Computed values

| Crystal | Symmetry | Case | Functional | Remark | Result |
|---|---|---|---|---|---|
| PbAl₂Te₄ | I422 | - | rev-vdW-DF2 | - | mean electron effective mass 0.16 electron masses |
| MnGa₄ | Im3̄m | (001) plane strained biaxially by +1.2% | MACE-MPA-0 (machine-learned potential) | - | energy relative to the unstrained cell 2.166 meV/atom; mean in-plane stress, positive in tension 1.587 GPa |
| PbSnNb₂O₆ | P4/mmm | - | LDA | - | calculated band gap 0.00 eV |
| Al2AsSb | P4/mmm | - | r²SCAN | - | density 4.945 g/cm³; mean distance to the nearest neighbour 2.752 Å; lattice constant a 3.910 Å; lattice constant c 5.504 Å; mean distance from the As site to its 6 nearest neighbours 2.761 Å |
| Hf₂Rh | I4/mcm | - | revTPSS | - | volume 18.9 Å³ per atom |
| MgMnTe₂ | P4̄m2 | - | PBE0 | - | net magnetic moment 0.00 μB per atom |
| GeSi₅N₈ | Pm | - | LDA | - | mean electron effective mass 0.50 electron masses |
| MnFeBr₄ | - | 2D slab | r²SCAN | - | net magnetic moment 1.50 μB per atom |
| TiNbO₄ | P4̄m2 | - | PBE | - | lattice constant a 3.481 Å; lattice constant c 5.228 Å; density 5.367 g/cm³; mean distance to the nearest neighbour 1.964 Å; shortest distance from O to its first shell of neighbours 1.961 Å; longest distance from O to its first shell of neighbours 1.968 Å |
| Al₂NP | Cm | - | HSE06 | - | calculated smallest direct gap 1.421 eV |
| TiTa | Pm3̄m | - | PBE | doubtful: it includes the strain energy of another functional's geometry | formation energy 0.13 eV per atom |
| Ta₃VO₁₀ | Pm | (001) biaxial strain, ε_∥ = +1.6%, ε_⊥ = 0 | PBEsol | - | calculated band gap 1.35 eV |